First-principles data

compound  symmetry  system  method  remark  result
ZrTa4C3  P63/mmc  Hf substituting for Zr, 16.7% Hf  r²SCAN-L  -  D(E) averaged from about 0.4 eV below to about 0.4 eV above EF 0.502 states/eV per atom
Fe5Co3B8  Pmm2  C substituting for B (site 6 of 8), 12.5% C  PBEsol  doubtful: the cells may be in different spin or electronic states, so their differences needn't come from the stated change  D(E) averaged from about 0.4 eV below to about 0.4 eV above EF 0.666 states/eV per atom; degree of spin polarisation around EF -19.23 %; total magnetic moment per cell 2.75 μB
AlC3Ti2W2  No. 186  Ta substituting for Ti (6-fold site), doped with 6.25% tantalum  r²SCAN  -  D(E) averaged from about 0.4 eV below to about 0.4 eV above EF 0.294 states/eV per atom
C2InPTi4  No. 187  Mg substituting for Ti (site 2 of 2), 1/16 substitution  r²SCAN  -  D(E) averaged from about 0.4 eV below to about 0.4 eV above EF 0.468 states/eV per atom
AsTi3  No. 82  Ge substituting for As, doped with 25% germanium  r²SCAN  -  D(E) averaged from about 0.4 eV below to about 0.4 eV above EF 0.830 states/eV per atom
GeHf3N2  No. 194  -  PBEsol  -  D(E) averaged from about 0.4 eV below to about 0.4 eV above EF 0.308 states/eV per atom; polycrystalline shear modulus in the Voigt-Reuss-Hill approximation 111.0 GPa; aggregate Young's modulus Y (VRH) 282.9 GPa; C11 341.4 GPa; C12 127.0 GPa; C13 155.2 GPa
SrNiCu2  R3m  -  r²SCAN+rVV10  -  D(E) averaged from about 0.4 eV below to about 0.4 eV above EF 0.493 states/eV per atom
Pd6Si4Zr  No. 187  In substituting for Pd (4-fold site), 1/18 substitution  r²SCAN  -  D(E) averaged from about 0.4 eV below to about 0.4 eV above EF 0.354 states/eV per atom
HfIr3B4  P-3  neutral Hf vacancy, 48-atom cell  rev-vdW-DF2  -  D(E) averaged from about 0.4 eV below to about 0.4 eV above EF 0.193 states/eV per atom
Co3Ta  No. 139  Ir substituting for Co (site 3 of 3), 1/24 substitution  r²SCAN+rVV10  -  D(E) averaged from about 0.4 eV below to about 0.4 eV above EF 1.014 states/eV per atom
TiIrNi2Ge2  P4mm  -  r²SCAN+rVV10  -  D(E) averaged from about 0.4 eV below to about 0.4 eV above EF 0.892 states/eV per atom
Chevrel-phase Mo6Se8Sn  -  -  r²SCAN+SOC  -  D(E) averaged from about 0.4 eV below to about 0.4 eV above EF 0.431 states/eV per atom
Ni7Ti6  No. 166  -  LDA  -  D(E) averaged from about 0.4 eV below to about 0.4 eV above EF 1.161 states/eV per atom
CoIn2Sc3  No. 123  neutral In monovacancy, 24-atom supercell  r²SCAN+rVV10  -  D(E) averaged from about 0.4 eV below to about 0.4 eV above EF 0.464 states/eV per atom; degree of spin polarisation around EF -1.78 %; total magnetic moment per cell 1.828 μB; largest single-site spin moment (m_max) 1.577 μB
NbSe2Te2W  No. 156  -  r²SCAN+rVV10  -  D(E) averaged from about 0.4 eV below to about 0.4 eV above EF 0.434 states/eV per atom
CsHg  No. 2  Cd substituting for Hg (9-fold site), 1/16 substitution  HSE06  -  D(E) averaged from about 0.4 eV below to about 0.4 eV above EF 0.610 states/eV per atom
Cr3Si-type Mo3Sn  -  Ti substituting for Sn, 1/8 substitution  optB88-vdW  -  D(E) averaged from about 0.4 eV below to about 0.4 eV above EF 0.606 states/eV per atom
As3Ca2Rh4Ti  No. 115  P substituting for As (4-fold site), 1/9 substitution  PBEsol  -  D(E) averaged from about 0.4 eV below to about 0.4 eV above EF 0.591 states/eV per atom
Ir3Rh2  I4/mmm  neutral Ir vacancy (next to 8 Ir and 4 Rh), 25-atom cell  MS-B86bl  -  D(E) averaged from about 0.4 eV below to about 0.4 eV above EF 1.070 states/eV per atom
Y8Ge5S  I-4  neutral Y vacancy (3-fold site), 28-atom cell  mBEEF  -  D(E) averaged from about 0.4 eV below to about 0.4 eV above EF 0.454 states/eV per atom
CoRhTa4  No. 124  Cu substituting for Co, 1/4 substitution  r²SCAN+rVV10  -  D(E) averaged from about 0.4 eV below to about 0.4 eV above EF 0.786 states/eV per atom
IrCoZn6  Pmm2  neutral Zn vacancy (site 2 of 4), 32-atom cell  r²SCAN+rVV10  -  D(E) averaged from about 0.4 eV below to about 0.4 eV above EF 0.403 states/eV per atom
Pt7NiSi8  Pm  Ga substituting for Pt (site 7 of 7), 1 in 14  r²SCAN  -  D(E) averaged from about 0.4 eV below to about 0.4 eV above EF 0.290 states/eV per atom
S7SeTaW3  No. 6  -  TASK  -  D(E) averaged from about 0.4 eV below to about 0.4 eV above EF 0.225 states/eV per atom